Computed values

Formula, Space group, System, Theory, Remark, Result
RhAuSn2, P-3m1, "Ru substituting for Rh, 1 in 9", PET-OMat-S (machine-learned potential), -, substitutional energy 0.91 eV
Zr2InAl, P4/mmm, "(110) surface, 4.3 Å film", r2SCAN+rVV10, -, density of states within about 0.2 eV of the Fermi energy 1.792 states/eV per atom
ZrPd12Bi3, P4/mmm, "neutral Bi vacancy (site 2 of 2), 32-atom cell, from the pure elements", HSE06, doubtful: it includes the strain energy of another functional's geometry, formation energy E_f 1.83 eV
ordered PbSnSe0.5Te1.5, P1, "Se_{Te}^{0} (site 1 of 3), 32-atom supercell", PBEsol, -, calculated ε(lowest unoccupied) − ε(highest occupied) 0.141 eV
ZrTaSn2S8, P2/m, "neutral Zr-on-Sn antisite (site 1 of 2), 24-atom cell, from the pure elements", rVV10, -, formation energy E_f -3.03 eV
Pb3SnZn2Rh8Fe2, I4/mmm, -, PBEsol+DMFT, -, largest screened d-shell local moment in the paramagnetic phase 2.876 μ_B; largest unscreened (instantaneous) d-shell local moment 2.993 μ_B
Nb3Mo3PbSi, R3, -, WC, -, density of states within about 0.4 eV of the Fermi energy 0.498 states/eV per atom
AgCrTiS4, P2/m, "Cd substituting for Ag (site 1 of 2), 1 in 4", r²SCAN, doubtful: it includes the strain energy of another functional's geometry, substitutional energy -0.52 eV
SnSi3C, Cm, "Vac_{Sn}^{0} (4-fold site), pure-element reservoirs, 30-atom supercell", TPSS, doubtful: it includes the strain energy of another functional's geometry, formation energy E_f -0.76 eV
Ti4BN2, Cmcm, "neutral B vacancy, 42-atom cell", PBEsol, -, density of states within about 0.4 eV of the Fermi energy 0.506 states/eV per atom
TiTaW2, F-43m, "neutral W vacancy (next to 4 Ti and 4 W), 32-atom cell, from the pure elements", PBEsol, -, formation energy E_f 3.70 eV
wurtzite boron phosphide(10-10) slab, -, d_slab = 13.8 Å, r2SCAN+D4, -, ionization potential (IP) 5.09 eV